Calculated properties

AlScLa2O6 in Cm by DFT-PBEsol => bulk modulus 123 GPa
α-SnO in P4/nmm, isolated sheet, 3 monolayers by rev-vdW-DF2 => cleavage energy Ecl 0.42 J m-2
dhcp Al, (0001) facet, 7.1 Å thick by PBEsol+D3(BJ) (remark: doubtful) => electron work function 3.80 eV; vs experiment: Al (phase not stated): work function = 4.28 eV (electrode, literature value used for barrier calculation)
ordered BaSr0.5Ca1.5Hg2 in Pm by DFT-PBEsol => density of states within about 0.4 eV of the Fermi energy 0.919 states/eV per atom, mixing enthalpy with respect to Amm2 Sr3Ca3Hg4 and Amm2 Ba3Ca3Hg4 4.196 meV atom⁻¹
FePt, thin (110)-oriented layer, thickness t ≈ 8 Å by DFT (LDA) => density of states within about 0.2 eV of the Fermi energy 1.159 states/eV per atom, spin polarisation near the Fermi level -49.96 %, highest spin magnetic moment among all atomic sites 3.057 μB
Mg6TeSeO12 in R-3 by DFT-PBEsol => G_Hill 73.90 GPa, modulus of elasticity (Hill average) 186.8 GPa, elastic stiffness constant C11 240.8 GPa, elastic stiffness constant C12 87.41 GPa, elastic stiffness constant C13 80.75 GPa, elastic stiffness constant C33 212.1 GPa
BiTlTe2 in R-3m, (11-20) facet, 4.5 Å thick by DFT-PBE => ionisation energy 4.61 eV
BiAu3 in Pmmn, (1 0 0) facet, 9.3 Å thick by PBE+D4 (remark: doubtful: it includes the strain energy of another functional's geometry) => surface formation energy 1.08 J m-2